{"compound": "isolated slab with 6 metal-atom layers built from bulk ferroelectric Pca21 HfO2 in the (001) orientation", "system": "1×2 slab, polar c axis, 3 added F⁻ at the positive face and as many F on O sites at the negative face per 52 Å² cell", "method": "r2SCAN+rVV10", "remark": "not checked against measurements; it may have no barrier to the lower form; only metastable; the k-mesh can miss a band edge", "χ (P⁻ surface) [eV]": 3.07}
{"compound": "a free-standing (100) film of 6 cation layers cut from body-centred tetragonal (P42/mnm) AlN", "system": "indexed on a 5.3 × 5.3 × 3.1 Å cell, 2×1 cell, with 2 H2O taken up on each face per 33 Å² cell", "method": "r2SCAN+rVV10", "remark": "not checked against measurements; sensitive to the arrangement of H; the k-mesh can miss a band edge", "E_ea relative to the bulk conduction-band edge (mean of both sides) [eV]": 2.09}
{"compound": "isolated slab with 5 metal-atom layers built from bulk ferroelectric Pca21 Hf0.5Zr0.5O2 in the (111) orientation", "system": "P ∥ c, alternating Hf/Zr planes, 2 × (OH⁻ on the P+ face, H⁺ on the P− face) adsorbed per 45 Å²", "method": "one-shot HSE06 on r2SCAN+rVV10 orbitals and geometries", "remark": "not checked against measurements; sensitive to the arrangement of H; the k-mesh can miss a band edge", "EA of the positively polarized surface [eV]": 0.93}
{"compound": "a free-standing (-111) film of 6 cation layers cut from monoclinic (P21/c) HfO2", "system": "bare, doped with 1 Ca for Hf and 1 O vacancy per 44 Å² cell, dopants in the second cation layer", "method": "one-shot HSE06 on r2SCAN+rVV10 orbitals and geometries", "remark": "not checked against measurements; includes a move of the O vacancy to the surface; the k-mesh can miss a band edge", "electron affinity χ on the dopant side [eV]": 1.69}
{"compound": "a free-standing (201) film of 12 cation layers cut from antipolar orthorhombic (Pbca) ZrO2", "system": "indexed on a 10.1 × 5.3 × 5.1 Å cell, bare", "method": "r2SCAN+rVV10", "remark": "not checked against measurements; the k-mesh can miss a band edge", "E_ea relative to the bulk conduction-band edge (mean of both sides) [eV]": 1.96}
{"compound": "(100)-cut slab of alpha-PbO2-type GeO2 (Pbcn) with 12 cationic layers and vacuum on both sides", "system": "Miller indices referred to a 4.3 × 5.3 × 4.8 Å cell, clean surface", "method": "one-shot HSE06 on r2SCAN+rVV10 orbitals and geometries", "remark": "not checked against measurements; the k-mesh can miss a band edge", "E_ea relative to the bulk conduction-band edge (mean of both sides) [eV]": 6.15}
{"compound": "(110)-cut slab of alpha-PbO2-type TiO2 (Pbcn) with 4 cationic layers and vacuum on both sides", "system": "indexing cell 4.5 Å × 5.5 Å × 4.9 Å, H2O uptake of 2 per 35 Å² per side", "method": "one-shot HSE06 on r2SCAN+rVV10 orbitals and geometries", "remark": "not checked against measurements; sensitive to the arrangement of H; one-shot gaps come out too wide in this compound; the k-mesh can miss a band edge", "depth of the conduction band minimum below the vacuum level, averaged over both faces [eV]": 3.83, "computed VBM–CBM gap (counting any surface states) [eV]": 4.81}
{"compound": "self-standing CeO2(100) film of 6 cationic layers derived from the bulk Fm-3m fluorite structure", "system": "-2% in-plane biaxial strain, unpassivated", "method": "r2SCAN+rVV10", "remark": "not checked against measurements; the k-mesh can miss a band edge", "E_ea relative to the bulk conduction-band edge (mean of both sides) [eV]": 5.41}